## monoclinic Ag2CdSnTe3S (space group #8), (010) facet
DFT (r2SCAN) results
surface energy: 0.3 J/m²

## cubic Er2V2O7 (space group #227)
DFT (r2SCAN) results
density: 7.44 g/cm³
energy above competing phases: 46 meV/atom
states at Fermi level: 0.06 per eV per atom

## η-Nb3Cr3C, (331) facet, treated as non-magnetic
DFT (r2SCAN) results
surface energy: 3.1 J/m²

## triclinic P4S10 (phosphorus pentasulfide) (space group #2)
r²SCAN+D4 results
calculated band gap: 2.7 eV

## rutile magnesium fluoride
DFT (r2SCAN) results
shear modulus: 55 GPa
Young's modulus: 141 GPa
experimental value: shear modulus 54.7 GPa, Young's modulus 114 GPa (polycrystal)

## cubic Zn3BeTe4 (space group #215)
G₀W₀@r²SCAN, before the exciton results
calculated band gap by G0W0, before the exciton: 3.16 eV

## tetragonal AlRu2O6 (space group #136)
DFT (r2SCAN) results
largest atomic moment: 1.22 μB
magnetisation: 0.00 T
size of the spin polarisation at Fermi level: 0.00 %
lead of parallel spins over the best other order: -163 meV per magnetic atom

## scheelite-type scandium vanadate
r²SCANh results
magnetic moment: 0.0 μB per atom

## Co3PdTe8 (space group P2/m)
r²SCAN+rVV10 results
remark: the magnetic order is undecided
largest atomic moment: 1.33 μB
magnetisation: 0.16 T
size of the spin polarisation at Fermi level: 7 %
lead of parallel spins over the best other order: 5.2 meV per magnetic atom

## orthorhombic Th5SiSe4 (space group #71)
DFT (r2SCAN) results
density: 9.40 g/cm³
energy above competing phases: 13 meV/atom
cohesive energy: 6.02 eV/atom
states at Fermi level: 0.64 per eV per atom

## FeSi-type ruthenium monosilicide (space group #198)
AFQMC on cohesion (with the RPA's size correction) results
cohesive energy by AFQMC: 6.481 eV per atom
share of the cohesive energy that comes from correlation: 74 %

## hexagonal NaNbO2 (space group #194)
r²SCAN+rVV10, quasi-harmonic to first order results
thermal expansion along c at 300 K by r2SCAN: 13.6 10⁻⁶/K

## orthorhombic Cd2OS (space group #33)
r²SCAN+U results
bulk modulus: 80 GPa

## triclinic Li6Sn2O7 (space group #2)
the RPA on the volume (on r²SCAN's orbitals) results
volume by the RPA: 10.16 Å³ per atom

## orthorhombic HfVMo (space group #74), (010) facet
DFT (r2SCAN) results
work function: 3.9 eV

## monoclinic ordered LiTe0.5S1.5 (space group #14), (011) facet
r²SCAN+rVV10 results
surface energy: 0.3 J/m²

## rhombohedral ordered Hf0.8Ti0.2C (space group #166)
DFT (r2SCAN) results
bulk modulus: 246 GPa

## orthorhombic Mn2Co3Al (space group #65)
DFT (r2SCAN) results
magnetic moment: 1.3 μB per atom

## Ca2MoO5 (space group C2)
derived from AFQMC on cohesion (with the RPA's size correction) results
correlation contribution to the cohesive energy: 2.56 eV per atom

## hexagonal HfPtAl (space group #190)
DFT (r2SCAN) results
density: 12.82 g/cm³
energy above competing phases: -78 meV/atom
cohesive energy: 6.36 eV/atom
states at Fermi level: 0.53 per eV per atom

## Fe2Co5 (space group C2/m)
r²SCAN+DMFT at 600 K with a fixed double counting, paramagnetic results
paramagnet's gap by DMFT: 0.0 eV
largest instantaneous local moment along one axis by DMFT: 2.59 μB
paramagnet's largest lasting local moment along one axis by DMFT: 2.26 μB

## TbCrO3 (space group Pnma)
DFT (r2SCAN) results
formation energy: -3.2 eV per atom

## orthorhombic Er2FeCo2 (space group #71)
DFT (r2SCAN) results
remark: 4f moments left out
magnetic moment: 0.0 μB per atom

## Mg2ZnAs2 (space group P3m1)
DD-RSH-CAM with spin-orbit coupling results
calculated band gap: 1.1 eV

## PrMnO4 (space group I41/amd)
r²SCAN+U results
shear modulus: 38 GPa
Young's modulus: 103 GPa

## Fe5Sn7 (space group I4mm)
DFT (r2SCAN) results
bulk modulus: 65 GPa

## hexagonal Lu5Si3 (space group #193)
DFT (r2SCAN) results
formation energy: -0.8 eV per atom

## Ta3AlC2 MAX phase, (10-10) facet
DFT (r2SCAN) results
surface energy: 2.3 J/m²

## Li5NiO4 (space group Aea2)
r²SCAN+U results
bulk modulus: 87 GPa

## orthorhombic CaTi2SnO6 (space group #26)
G₀W₀@r²SCAN results
calculated excess of the least direct gap over the band gap by G0W0, before the exciton: 0.14 eV

## orthorhombic NaFe2GeN (space group #63)
DFT (r2SCAN) results
density: 5.30 g/cm³
energy above competing phases: 112 meV/atom
cohesive energy: 3.89 eV/atom
states at Fermi level: 0.33 per eV per atom

## monoclinic Na5Ni9O16 (space group #10), (10-1) facet
DFT (r2SCAN) results
surface energy: 0.7 J/m²